Computed values

Task: estimate the r2SCAN meta-GGA result for Au2CuAgGe8P8 (space group P2) (remark: doubtful: the cell and its end members may not have kept one structure).
Answer: energy of mixing from AuAgGe4P4 and AuCuGe4P4 in the P2/c structure 1.250 meV/atom

Q: What does r2SCAN meta-GGA give for Ga2BiSbS4 (space group P2/m)?
A: The energy of mixing from GaBiS2 and GaSbS2 in the R-3m structure is 2.497 meV/atom.

Q: What does SCAN+rVV10 give for CeNi9Si2 (space group I41/amd)?
A: The density of states within about 0.4 eV of the Fermi level is 1.063 states/eV per atom.

Task: estimate the revTPSS result for the (11-20) surface of CdSnCl6 (space group R-3) (d_slab = 9.4 Å) (remark: doubtful: it includes the strain energy of another functional's geometry).
Answer: surface energy 0.18 J/m2

Q: What does r2SCAN meta-GGA give for Zn2InPN4 (space group Pmn21) (remark: doubtful)?
A: The hole mass (harmonic mean over directions) is 0.981 m_e.

Task: estimate the vdW-DF-cx result for the (11-20) surface of La2Zr3Zn2 (space group R3m) (d_slab = 5.1 Å) (remark: doubtful: it includes the strain energy of another functional's geometry).
Answer: surface energy 1.46 J/m2

Q: What does TASK give for AlSiO3 (space group P-31m)?
A: The hole mass (harmonic mean over directions) is 0.889 m_e.

Q: What does r2SCAN meta-GGA give for the (010) surface of MoCS (space group Cmc21) (d_slab = 15.1 Å) (remark: doubtful: it includes the strain energy of another functional's geometry)?
A: The surface energy is 0.87 J/m2.

Q: What does DFT (PBEsol) give for a Zn_{Al} center in BiAlB2O6 (space group C2) (1 of 4 replaced)?
A: The net spin moment of the cell is 1 μB and the largest spin moment on one atom is 0.169 μB.

Q: What does DFT (PBEsol) give for a Cd_{Al} center in Ac2VAlO6 (space group Fm-3m) (1 of 4 replaced)?
A: The density of states within about 0.4 eV of the Fermi level is 0.308 states/eV per atom, the spin polarisation near the Fermi level is 99.89 %, the net spin moment of the cell is 7 μB and the largest spin moment on one atom is 1.623 μB.

Task: estimate the DFT (PBEsol) result for a H_{i}⁰ center in Ta2NbMoB4 (space group Amm2) (24-atom host supercell).
Answer: refractive index at 589 nm 2.910 and refractive index at 193 nm 1.976

Q: What does DFT-LDA give for a Bi_{Se} center in CuGePSe (space group R3m) (1 of 13 replaced)?
A: The density of states within about 0.4 eV of the Fermi level is 0.256 states/eV per atom.

Task: estimate the r2SCAN meta-GGA result for a thin (110)-oriented layer of IrCoAl2 (thickness ~10 Å, Cu replacing the outermost Al atoms).
Answer: density of states within about 0.2 eV of the Fermi level 0.369 states/eV per atom, spin polarisation near the Fermi level -0.68 % and largest spin moment on one atom 1.586 μB

Task: estimate the DFT-LDA result for a Pt_{Sc}⁰ center in ScPt2Zn (space group I-4m2) (36-atom host supercell).
Answer: density of states within about 0.4 eV of the Fermi level 0.407 states/eV per atom

Q: What does DFT (PBEsol) give for the (110) surface of Hf2FePtSb2 (space group I-42d) (d_slab = 8.8 Å)?
A: The surface energy is 1.83 J/m2.

Task: estimate the r2SCAN meta-GGA result for the (110) surface of Au3In3Sn2 (space group Pmm2) (d_slab = 4.8 Å).
Answer: density of states within about 0.2 eV of the Fermi level 0.415 states/eV per atom

Task: estimate the r2SCAN meta-GGA result for a H_{i}⁰ center in RuRh2 (space group P-3m1) (27-atom host supercell).
Answer: density of states within about 0.4 eV of the Fermi level 1.039 states/eV per atom

Task: estimate the SevenNet-l3i5 (machine-learned potential) result for the (110) surface of WNi2Cu (space group P4/mmm) (d_slab = 3.8 Å).
Answer: surface energy 2.40 J/m2

Task: estimate the r2SCAN meta-GGA result for Al substituting for Ni (site 2 of 3) in Fe3Pt2Ni5 (space group P4/mmm) (20% Al).
Answer: density of states within about 0.4 eV of the Fermi level 0.780 states/eV per atom, spin polarisation near the Fermi level -55.64 %, net spin moment of the cell 11.62 μB and largest spin moment on one atom 3.076 μB

Task: estimate the BEEF-vdW result for BaLa5Sb6 (space group C2/m).
Answer: density of states within about 0.4 eV of the Fermi level 0.614 states/eV per atom

Q: What does r2SCAN meta-GGA give for the (010) surface of Sc2CuSe (space group Cmcm) (d_slab = 10.5 Å)?
A: The work function is 3.58 eV.

Q: What does SevenNet-l3i5 (machine-learned potential) give for a Ti_{Zr}⁰ center (site 2 of 2) in Zr2Ti3NbN6 (space group Pmm2) (supercell size: 48 atoms, reference: pure elements)?
A: The defect formation energy is -0.27 eV.

Task: estimate the r2SCAN meta-GGA result for a Si_{P} center in LiMnPO5 (space group P-1) (1 of 4 replaced).
Answer: substitution energy 0.52 eV

Task: estimate the HISS result for the (101) surface of Rh5Ni4 (space group I4/mmm) (13.2 Å film) (remark: doubtful: it includes the strain energy of another functional's geometry).
Answer: surface energy 1.75 J/m2

Task: estimate the DFT-LDA result for the (10-10) surface of Y6AlTe2 (space group P-62m) (d_slab = 7.1 Å).
Answer: work function 3.25 eV

Q: What does r2SCAN meta-GGA give for the (100) surface of Na5InO4 (space group Pmmn) (11.0 Å film)?
A: The electron affinity is 2.20 eV.

Q: What does AM05 give for the (110) surface of Pd2AgSb (space group Fm-3m) (d_slab = 6.8 Å) (remark: doubtful)?
A: The density of states within about 0.2 eV of the Fermi level is 0.491 states/eV per atom.

Q: What does HISS give for the (110) surface of Co2NiCu2 (space group I4mm) (d_slab = 5.2 Å)?
A: The computed band gap is 0.00 eV.

Task: estimate the r2SCAN meta-GGA result for a Zn_{Ga} center (site 2 of 2) in InGa2BP4 (space group R3m) (1 of 8 replaced).
Answer: lattice constant a 3.759 Å, lattice constant c 37.78 Å, mean distance from the doped site to its 4 nearest neighbours 2.305 Å and change in volume per atom -0.574 %

Q: What does r2SCAN meta-GGA give for a neutral V vacancy in Ti3V2C5 (space group C2/m) (30-atom cell, from the pure elements)?
A: The defect formation energy is 6.74 eV.

Q: What does rVV10 give for InSbTe2 (space group P21/m)?
A: The mean spacing of the layers is 12.84 Å.

Q: What does HSE06 hybrid DFT give for InGa2AlS6 (space group C2/c)?
A: The computed widest gap near the Fermi level is 2.280 eV and the computed gap between filled and empty levels is 2.280 eV.